formula; space group; functional; ΔE_f [eV/atom]; experiment
CoNbO4; C2/m; r2SCAN+rVV10; -2.23; -
monoclinic Sr2GaGeP; P21/m, no. 11; DFT (r2SCAN); -0.87; -
Sr6GaN5; P63/mcm; DFT (r2SCAN); -0.76; -
δ-strontium metasilicate; -; DFT (r2SCAN); -3.25; SrSiO3 (C2/c): formation enthalpy -371.2 kcal/mol (single crystal, 298 K)